Simulation summary

Formula & System & Theory & Remark & Result \\
\hline
gaseous MoCl5(AsH3) & - & ωB97M-V//PBE0-D3(BJ) & - & multiplicity of the most stable spin state 2 \\
non-crystalline In–Ga–Zn oxide with [In]:[Ga]:[Zn] = 1:2:1 & Ga atom (with a share of the trapped electrons; neighbours O at 1.85, 1.92 and 1.97 Å; nearest metal Zn at 2.44 Å; 1.44 Å from the defect) at an O vacancy holding one H (charge -1; as H on metal; the missing O was bonded to 3 Ga; nearest metals Ga at 1.4 Å, Zn at 2.0 Å, Ga at 2.3 Å, Zn at 3.0 Å and Ga at 3.2 Å) & r²SCAN & such values missed their lab check; a learned potential made the glass; metals trap two of the electrons, and in HSE06 such forms are almost never as stable as charge +1 & ⁷¹Ga C_Q -29.8 MHz; quadrupolar asymmetry 0.31 \\
S at the Rh(111)‖3C-SiC(111) coincidence interface, SiC being Si-terminated & 1 solute per 0.75 nm², 4:3 surface unit cell match, twist angle 30°, SiC strain 0.7% and 0.7% & r²SCAN & not checked against measurements; an idealized interface, with no sites tried inside the SiC; the conductor would break within itself first; includes a transfer of charge that parted faces wouldn't have & ΔE_seg (free surface) for a solute moving from a bulk Rh substitutional site onto the SiC fracture surface, negative if bound -3.45 eV \\
silicon & Nᵢ, charge 0, spin 1/2, about Cs symmetry, nucleus: Si with 4 Si at 2.29 to 2.36 Å, 2.29 Å from the atom with the most spin, mean of 2 alike & r2SCAN on HSE06 geometries & - & Voronoi atomic spin population ρ 0.022 electrons \\
gas-phase reaction Pd(acac)2 + NH3 → Pd(NH2)(acac) + Hacac & acac: acetylacetonato & r2SCAN-D4//PBE0-D3(BJ) & not checked against measurements & ΔrH(298 K) 171.9 kJ mol⁻¹ \\
isolated neutral Mn–Pd atom pair & pair energy minus the sum of the isolated-atom energies, lowest state found & scalar-relativistic MP2 & not checked against measurements; less sure, as one determinant describes the pair poorly & pair potential V(r) at r = 1.6 Å 6.559 eV \\
gas-phase dissociative ionization e⁻ + GaCl2(NHtBu) → GaCl2 + NHtBu⁺ (rearranged) + 2 e⁻ & - & ωB97M-V//ωB97X-D3(BJ) & not checked against measurements & 0 K thermochemical threshold energy 8.36 eV \\
gas-phase ion-pair formation e⁻ + Sn(OH)(OiPr) → Sn(OH)⁻ + OiPr⁺ (rearranged) + e⁻ & - & B2GP-PLYP-D3(BJ)//ωB97X-D3(BJ) & not checked against measurements & 0 K thermochemical threshold energy 8.48 eV \\